Computed values

the dissociation of adsorbed N₂H₄ into adsorbed NH₂NH and H on Ru(101̄5) at an EtCp precoverage of 1.8 nm⁻² (1.69 nm² surface supercell) was studied in rev-vdW-DF2 (remark: this method missed its lab check on clean surfaces' barriers), where its activation barrier relative to the adsorbed reactant equals 0.62 eV and its reverse activation barrier from the separately adsorbed products equals 1.61 eV.